VMoSi4 in C2/m | DFT-r2SCAN | average bond length from Si to its 10 closest atoms 2.589 Å
VMoSiGe3 in Cm | DFT-r2SCAN | average bond length from Si to its 10 closest atoms 2.653 Å | average bond length from Ge to its 10 closest atoms 2.688 Å